When Sr$_2$Cr$_2$O$_5$ (space group #47) (ferromagnetic (001) planes stacked antiferromagnetically) is calculated with PBEsol, the energy relative to the ferromagnetic start is -93.95 meV per Cr atom.